Simulation summary

Ir-Pd-Ga compound Ir2PdGa3 (space group P4/mmm, #123), (101) slab, 14.0 Å film
functional: OFR2
computed E_gap: 0.00 eV

indium(III) telluride (space group C2/m, #12), atomically thin sheet, 2 layers
functional: HSE06+D3
mean nearest-neighbor separation: 2.789 Å
separation of the outermost nuclei along the surface normal: 12.83 Å
mean spacing of neighbouring layers: 7.635 Å

BiSbSeTe2, atomically thin sheet
functional: LDA
CBM depth below vacuum: 4.81 eV

vanadium gold silicide (V6AuSi) (space group Pm-3, #200), neutral Au antisite on the Si site (Au(Si)), 32-atom cell
functional: r²SCAN
D(E) averaged from about 0.4 eV below to about 0.4 eV above EF: 1.116 states/eV per atom
total magnetic moment per cell: 0.000 μB
highest spin moment of any atom: 0.000 μB

tantalum molybdenum nitride (Ta5MoN6) (space group P31m, #157), neutral H interstitial defect (H(i)), 36-atom cell, from the pure elements
functional: BEEF-vdW
remark: doubtful: it includes the strain energy of another functional's geometry
defect formation energy: 1.27 eV

Ca3MgO4 (space group Pmmm), neutral Mg interstitial, 32-atom cell
functional: HSE06
computed largest eigenvalue gap in the neighborhood of the Fermi level: 3.771 eV
computed occupied-unoccupied gap: 1.062 eV

ordered Mg0.2Cd0.4Hg0.4S(100) slab (space group Imm2, #44), 4.1 Å film
functional: HSEsol
computed smallest direct gap: 2.500 eV

Mg-Cu compound MgCu2 (space group P6_3/mmc, #194), Mn-on-Mg substitution (Mn(Mg)), 1 in 12
functional: GAM
remark: doubtful: it includes the strain energy of another functional's geometry
energy of substitution: 0.11 eV

magnesium molybdenum nitride (MgMoN2) (space group P6_3/mmc, #194), Sn-on-Mg substitution (Sn(Mg)), 1 in 8
functional: SG4
energy of substitution: 5.38 eV

titanium cobalt silicide (TiCo6Si6) (space group P6/mmm, #191)
functional: r²SCAN
ΔHf: -0.46 eV atom⁻¹

Mg-La-Y compound MgLa2Y (space group C2/m, #12), Cd-on-Mg substitution (Cd(Mg)), 1 in 8
functional: r²SCAN
unit-cell parameter a: 7.611 Å
length of lattice vector b: 7.611 Å
c-axis length: 9.832 Å
mean dopant–neighbour distance over the 12 closest atoms: 3.500 Å
relative change in volume per atom: -0.348 %

D024 TiPt3 (space group P6_3/mmc, #194), Cd-on-Pt substitution (Cd(Pt)) (site 1 of 2), 1 in 24
functional: GGA-PBEsol
D(E) averaged from about 0.4 eV below to about 0.4 eV above EF: 0.616 states/eV per atom

Nb-W compound NbW2 (space group P-3m1, #164)
functional: HSE06
D(E) averaged from about 0.4 eV below to about 0.4 eV above EF: 0.406 states/eV per atom

ordered CdS0.2Se0.4Te0.4 (space group Cm, #8)
functional: PBEsol+D3
directional harmonic mean hole mass ⟨1/mh*⟩⁻¹: 0.148 mₑ

zirconium aluminum antimonide (Zr5Al2Sb) (space group Fmmm, #69), Sn-on-Sb substitution (Sn(Sb)), 1 in 4
functional: GGA-PBEsol
D(E) averaged from about 0.4 eV below to about 0.4 eV above EF: 1.125 states/eV per atom

potassium sodium mercury telluride (KNaHgTe2) (space group I-4m2, #119)
functional: DSH
computed largest eigenvalue gap in the neighborhood of the Fermi level: 1.230 eV
computed occupied-unoccupied gap: 1.230 eV

Ga2AlPAs2 (space group C2, #5), neutral As vacancy (V(As)) (site 3 of 4), 48-atom cell
functional: GGA-PBEsol
remark: doubtful
total magnetic moment per cell: 0.500 μB
highest spin moment of any atom: 0.034 μB

tantalum tungsten molybdenum nitride (TaWMo2N4) (space group C2, #5), neutral W antisite on the Mo site (W(Mo)) (site 2 of 2), 24-atom cell, from the pure elements
functional: HSE06
remark: doubtful: it includes the strain energy of another functional's geometry
defect formation energy: 0.42 eV

BaSbAs2 (space group C2/m), Pb substituting for Sb, 1 in 8
functional: r2SCAN+SOC
D(E) averaged from about 0.4 eV below to about 0.4 eV above EF: 0.166 states/eV per atom

zirconium platinum germanide (Zr2PtGe2) (space group P4/mbm, #127), (100) slab, 13.1 Å film
functional: r²SCAN
surface energy: 1.65 J/m²

Fe-Ir compound FeIr4 (space group C2/m, #12)
functional: optPBE-vdW
D(E) averaged from about 0.4 eV below to about 0.4 eV above EF: 1.000 states/eV per atom
highest spin moment of any atom: 2.481 μB

ordered YTa0.5Nb0.5Si (space group P-4m2, #115), neutral Y self-interstitial (Y(i)), 24-atom cell, from the pure elements
functional: r2SCAN-L
remark: doubtful: it includes the strain energy of another functional's geometry
defect formation energy: 3.98 eV

Ca2ZrSnS6 (space group P21/c), (010) surface, 10.5 Å film
functional: PET-OMAD-S (machine-learned potential)
surface energy: 0.58 J/m²

scandium bismuth sulfide (Sc4BiS3) (space group Pmmm, #47)
functional: r²SCAN
D(E) averaged from about 0.4 eV below to about 0.4 eV above EF: 0.512 states/eV per atom

In5GaAs6 (space group P3m1), neutral In vacancy (site 4 of 5), 36-atom cell, from the pure elements
functional: PET-OMAD-S (machine-learned potential)
defect formation energy: 3.03 eV

titanium tantalum silicide (Ti2TaSi2) (space group P4/mbm, #127), (101) slab, 9.0 Å film
functional: r²SCAN
D(E) averaged from about 0.2 eV below to about 0.2 eV above EF: 0.634 states/eV per atom

SrSiO3 (space group Pm-3m), Bi substituting for Sr, 1 in 8
functional: HSE06
remark: doubtful
total magnetic moment per cell: 0.000 μB
highest spin moment of any atom: 0.000 μB

ZrSe2Cl2 (space group C2/m, #12)
functional: HSE06+D3
mean spacing of neighbouring layers: 6.479 Å

Sc-Ir-Ga compound ScIrGa2 (space group P2_1/m, #11), (001) slab, 14.4 Å film
functional: r²SCAN
WF: 3.44 eV

Pb4SnSe3TeS (space group Pm, #6)
functional: PET-OMAD-S (machine-learned potential)
K0: 37 GPa

La3Pd2CuIn3 (space group P-62m)
functional: r²SCAN
V/N: 23.9 A^3/atom

rubidium manganese sulfide (Rb2Mn3S4) (space group Ibam, #72)
functional: SOGGA11
remark: not the ground state
highest spin moment of any atom: 4.323 μB